| Compound | Symmetry | Case | Method | Remark | Result |
|---|---|---|---|---|---|
| GaSb | F-43m | recoiling Ga atom, bonded to 4 Sb, 144-atom cell at 0 K, kicked about 3° off [111], 3° from pointing at a bonded neighbour, on a line that passes 0.1 Å from the Sb atom 2.6 Å ahead, one trajectory after a recoil of 14.3 eV | r²SCAN molecular dynamics | the pseudopotentials are a few % off in the closest collision | potential energy increase ΔU with respect to the ideal lattice after 6.61 fs 1.02 eV; potential energy increase ΔU with respect to the ideal lattice after 8.47 fs 1.85 eV; potential energy increase ΔU with respect to the ideal lattice after 12.41 fs 4.67 eV; potential energy increase ΔU with respect to the ideal lattice after 17.16 fs 8.86 eV; potential energy increase ΔU with respect to the ideal lattice after 26.77 fs 5.90 eV; potential energy increase ΔU with respect to the ideal lattice after 38.44 fs 1.69 eV |
| diamond cubic silicon | Fd-3m | complex formed by a substitutional Al dopant and Cr in an interstitial position (Al_Si–Crᵢ), in its lowest form at each charge | DD-r²SCAN | - | charge-state +1 relaxation volume, Fermi level pinned to the valence band edge 11.9 Å3; relaxation volume of the defect with charge +1, electron chemical potential at the CBM 9.2 Å3; minimum dE_f/dε over defect orientations for biaxial tensile strain in the (001) plane, q = +1, EF at the VBM -113 meV/%; upper bound over defect orientations of the formation energy change per unit tensile biaxial strain in the (001) plane, charge +1, Fermi level at VBM -55 meV/%; rate of change of the formation energy with uniaxial-stress tensile strain along [110], q = +1, Fermi energy at the valence band edge, lowest value over orientations -65 meV/%; formation energy change per unit tensile strain under [110] uniaxial stress, highest value over orientations, q = +1, EF at the valence band maximum -4 meV/% |